Computed values

When LiF (Fm-3m) is measured, the density is 2.6 g/cm³ (single crystal, 293 K) and the cohesive energy is 849 kJ/mol (enthalpy of atomization). Calculations on wurtzite lithium fluoride (P6$_{3}$mc) with r²SCAN yield a density of 2.19 g/cm3, an energy above the convex hull of competing phases of 32 meV per atom and a cohesive energy per atom of 4.37 eV per atom.